Simulation summary

[PBEsol] Mg3CdZn2O6 in No. 8, +2.4% biaxial strain parallel to (001), zero out-of-plane strain: mean distance to the nearest neighbour = 2.015 Å, shortest distance from Mg to its first shell of neighbours = 1.970 Å, longest distance from Mg to its first shell of neighbours = 2.045 Å
[PBEsol] G-phase Zr6Co7Al16, [001] axis strained by +1%, remaining dimensions unchanged: mean distance to the nearest neighbour = 2.522 Å, shortest distance from Zr to its first shell of neighbours = 2.813 Å, longest distance from Zr to its first shell of neighbours = 3.329 Å
[PBE] CoNi3Si8 in Pm-3m, +2.25% shear strain between [001] and [110]: mean distance to the nearest neighbour = 2.325 Å, shortest distance from Co to its first shell of neighbours = 2.311 Å, longest distance from Co to its first shell of neighbours = 2.336 Å
[PBEsol] InAlO3 in R3, +2.25% biaxial strain in the (0001) plane, other dimensions held: mean distance to the nearest neighbour = 1.989 Å, shortest distance from O to its first shell of neighbours = 1.942 Å, longest distance from O to its first shell of neighbours = 2.213 Å
[r2SCAN] alpha-MoB2 in P6/mmm, +0.75% shear strain between [0001] and [11-20]: mean distance to the nearest neighbour = 1.963 Å, shortest distance from B to its first shell of neighbours = 1.743 Å, longest distance from B to its first shell of neighbours = 1.744 Å
[PBE+D3(BJ)] SnPtTe4 in No. 10, [010] axis strained by +2%, remaining dimensions unchanged: mean distance to the nearest neighbour = 2.782 Å, shortest distance from Sn to its first shell of neighbours = 2.968 Å, longest distance from Sn to its first shell of neighbours = 3.014 Å
[PBE] CuAu-ordered AlGaAs2 in P-4m2, +3% biaxial strain in the (110) plane, other dimensions held: mean distance to the nearest neighbour = 2.532 Å, shortest distance from Ga to its first shell of neighbours = 2.542 Å, longest distance from Ga to its first shell of neighbours = 2.542 Å
[PBE] TlIn3SbBi3 in No. 38, +3% biaxial strain parallel to (001), zero out-of-plane strain: mean distance to the nearest neighbour = 3.194 Å, shortest distance from Sb to its first shell of neighbours = 3.252 Å, longest distance from Sb to its first shell of neighbours = 4.037 Å
[PBE] InLuO3 in No. 155, in the unit cell of GaLuO3: mean distance to the nearest neighbour = 2.087 Å, mean distance from the In site to its 6 nearest neighbours = 2.145 Å
[LDA] ZnInAlS4 in No. 82, in the unit cell of ZnGaAlS4: mean distance to the nearest neighbour = 2.273 Å, mean distance from the In site to its 4 nearest neighbours = 2.424 Å
[rev-vdW-DF2] SnZr2WSe8 in P3m1, on the lattice of SnZr2WS8: mean distance to the nearest neighbour = 2.629 Å, mean distance from the Se site to its 3 nearest neighbours = 2.630 Å
[PBEsol] trizinc tellurate in No. 146, in the unit cell of Ni3TeO6: mean distance to the nearest neighbour = 1.939 Å, mean distance from the Zn site to its 6 nearest neighbours = 2.086 Å
[r2SCAN] Ag3In3GaSb in No. 6, in the unit cell of Ag3In3SnSb: mean distance to the nearest neighbour = 2.794 Å, mean distance from the Ga site to its 10 nearest neighbours = 3.204 Å
[PBEsol] InGaSeTe in No. 8, -1.5% biaxial strain parallel to (100), zero out-of-plane strain: mean distance to the nearest neighbour = 2.806 Å, shortest distance from Ga to its first shell of neighbours = 2.744 Å, longest distance from Ga to its first shell of neighbours = 2.951 Å
[PBE] wurtzite InAs in P63mc, +3% biaxial strain in the (0001) plane, other dimensions held: mean distance to the nearest neighbour = 2.713 Å, shortest distance from In to its first shell of neighbours = 2.713 Å, longest distance from In to its first shell of neighbours = 2.732 Å
[PBE] BaCu2PI in No. 107, in the unit cell of BaCu2PBr: mean distance to the nearest neighbour = 2.665 Å, mean distance from the I site to its 9 nearest neighbours = 3.467 Å
[PBEsol] rock-salt LiCl in Fm-3m, +1.6% uniaxial strain along [001], other dimensions held: mean distance to the nearest neighbour = 2.531 Å, shortest distance from Cl to its first shell of neighbours = 2.531 Å, longest distance from Cl to its first shell of neighbours = 2.571 Å
[PBEsol] Cu2InAlS4 in No. 82, in the unit cell of Cu2InAlSe4: mean distance to the nearest neighbour = 2.409 Å, mean distance from the S site to its 4 nearest neighbours = 2.450 Å
[PBEsol] praseodymium(III) nitride in No. 225, +1% biaxial strain parallel to (001), zero out-of-plane strain: mean distance to the nearest neighbour = 2.488 Å, shortest distance from Pr to its first shell of neighbours = 2.488 Å, longest distance from Pr to its first shell of neighbours = 2.512 Å
[PBEsol] half-Heusler YNiBi in F-43m, +3% biaxial strain in the (001) plane, other dimensions held: mean distance to the nearest neighbour = 2.823 Å, shortest distance from Y to its first shell of neighbours = 2.823 Å, longest distance from Y to its first shell of neighbours = 2.823 Å
[PBE] Ga5AlN6 in No. 157, [11-20] axis strained by +2%, remaining dimensions unchanged: mean distance to the nearest neighbour = 1.951 Å, shortest distance from Al to its first shell of neighbours = 1.915 Å, longest distance from Al to its first shell of neighbours = 1.925 Å
[PBE] Sn2PbSi in No. 156, in the unit cell of Sn2GeSi: mean distance to the nearest neighbour = 2.592 Å, mean distance from the Pb site to its 4 nearest neighbours = 2.756 Å
[PBE] Heusler LiNi2Sn, +2% biaxial strain parallel to (110), zero out-of-plane strain: mean distance to the nearest neighbour = 2.615 Å, shortest distance from Ni to its first shell of neighbours = 2.611 Å, longest distance from Ni to its first shell of neighbours = 2.663 Å
[PBEsol] NaVS3 in No. 161, in the unit cell of NaNbS3: mean distance to the nearest neighbour = 2.292 Å, mean distance from the V site to its 6 nearest neighbours = 2.442 Å